First-principles data

The (100) surface of NaBeP [P4/nmm] (13.1 Å film) was studied in r2SCAN+D4, where its EA equals 2.0 eV. Within r2SCAN, N substituting for S (site 2 of 3) in Sc5GeS5 [C2/m, #12] (1 out of 20) is found to have a D(E) averaged from about 0.4 eV below to about 0.4 eV above EF of 0.195 states/eV per atom. Within PBEsol, neutral antisite Ni on the Al sublattice in UNi4Al [F-43m, #216] (24-atom supercell, elemental reference states) is found to have a defect formation energy of 0.1 eV. A neutral O vacancy (site 4 of 4) in La3CuO6 [Cmc21, #36] (40-atom supercell) was studied in HSE06, where its computed energy gap between occupied and unoccupied states equals 1.977 eV, its net μ_spin per cell equals 6 μ_B and its highest spin magnetic moment among all atomic sites equals 0.952 μ_B.